According to HSE06+D3(BJ), Sr2SCl2 (C2/m, No. 12) has a bulk modulus K of 27 GPa.